Computed values

Cu9Zn7Ga2(11-22) surface [P-31m] | DFT-r2SCAN | surface energy 1.2 J/m²
poly(triazine imide) (C2HN3) [P63/mcm], (0001) facet | r2SCAN+rVV10 | surface energy 0.1 J/m²
CuZnAuSiTe4(100) surface [I-4] | DFT-r2SCAN | surface energy 0.4 J/m²
CsCl-type rhodium aluminide(210) surface | DFT-PBEsol | surface energy 2.4 J/m²
LuZrCdTl5 [P4/mmm], (100) surface | DFT-r2SCAN | surface energy 0.7 J/m²
LiGaSi2As4(001) surface [I-42m] | DFT-r2SCAN | surface energy 0.7 J/m²
NaBi3Se4(211) surface [Pm-3m] | r2SCAN+rVV10 | surface energy 0.2 J/m²
Bi2AsTe2SI3(10-16) surface [P3m1] | r2SCAN+rVV10 (remark: perhaps lowered by a distortion) | surface energy 0.3 J/m²
LiPr2FeO6 [P21/c], (112) surface | DFT-r2SCAN | surface energy 1.5 J/m²
half-Heusler YNiBi(110) surface [F-43m], no spin | DFT-r2SCAN | surface energy 1.2 J/m²
Fe8Co3Pt [I4/mmm], (211) surface | DFT-r2SCAN | surface energy 2.7 J/m²
Li3In2AlTe6(106) surface [I-42d] | DFT-r2SCAN | surface energy 0.4 J/m²
La2MnHfO6(011) surface [P21/c] | r2SCAN+U | surface energy 1.3 J/m²
Ag2PtO3(010) surface [Cm] | DFT-r2SCAN (remark: may be polar) | surface energy 0.8 J/m²
TlPbZrNbO6(11-23) surface [R3m] | DFT-r2SCAN | surface energy 0.8 J/m²
TiGeO4(112) surface [I-4] | DFT-r2SCAN (remark: may be polar) | surface energy 1.8 J/m²
K3TaNb2O6(BO3)2(010) surface [Cm] | DFT-r2SCAN | surface energy 1.0 J/m²
ZrSeS2(001) surface [P21/m] | r2SCAN+rVV10 | surface energy 0.2 J/m²
Ta8MoGa2Sn(331) surface [Cccm] | DFT-PBEsol | surface energy 2.2 J/m²
KSrP [P4/nmm], (102) surface | r2SCAN+rVV10 | surface energy 0.5 J/m²
InGaS2(0001) surface [P63mc] | r2SCAN+rVV10 | surface energy 0.1 J/m²
NaLi3CuAgSb2(110) surface [Pmm2] | r2SCAN+rVV10 | surface energy 0.7 J/m²
AgNO3 (lunar caustic) [R3c], (0001) facet | r2SCAN+rVV10 (remark: may be polar) | surface energy 0.5 J/m²
V2Mn5Co2Ga3(101) surface [I4mm] | DFT-r2SCAN | surface energy 2.0 J/m²
Tl3LaS3(0001) surface [R-3] | r2SCAN+rVV10 | surface energy 0.2 J/m²
FeCoPt(102) surface [I4mm] | DFT-r2SCAN | surface energy 2.2 J/m²
KAl2GeAs(01-14) surface [P-3m1] | r2SCAN+rVV10 | surface energy 0.6 J/m²
YSi3(100) surface [I4/mmm] | DFT-r2SCAN | surface energy 0.8 J/m²
Mg6In2N(201) surface [P4/mmm] | DFT-r2SCAN | surface energy 0.9 J/m²
Sc2CdZn(211) surface [Fm-3m] | DFT-r2SCAN | surface energy 1.4 J/m²
BeWO4 (beryllium tungstate) [I-4], (112) facet | r2SCAN+rVV10 | surface energy 0.5 J/m²
WC-type vanadium(III) nitride(11-21) surface | DFT-r2SCAN | surface energy 3.6 J/m²